Simulation summary

Formula; Space group; Case; Functional; Remark; Result
TiNb2Ru3; P-3m1; (11-20) surface, 8.8 Å film; r2SCAN meta-GGA; -; calculated band gap 0.00 eV
AgIn₂Sn₂ (100) surface; I4mm, tetragonal; 13.0 Å film; PET-OMat-S (machine-learned potential); doubtful: the cell, or its vacuum, may be too small for this result; surface energy 0.34 J/m^2
LaTeO₄F; C2/m, monoclinic; point defect V_Te×, 28-atom cell; DFT (PBEsol); doubtful; calculated max. energy gap near E_F 1.492 eV
Ta₄NbAu; Amm2, orthorhombic; -; r2SCAN meta-GGA; -; V/N 17.7 Å³/atom
Mg3ZnO4; P4/nmm; (100) surface, 4.5 Å film; HISS; -; E_vac − E_VBM 5.25 eV
Ga₆P₃As₂Sb; Cm, monoclinic; -; HSE06 hybrid DFT; -; "calculated max. energy gap near E_F 1.079 eV; calculated gap between the highest occupied and lowest unoccupied levels 1.079 eV"
NaIn2BiI6; R3; -; r2SCAN meta-GGA; -; "calculated max. energy gap near E_F 2.209 eV; calculated gap between the highest occupied and lowest unoccupied levels 2.209 eV"
LaVN₂; P3₁21, trigonal; -; PET-OMat-S (machine-learned potential); -; V/N 15.0 Å³/atom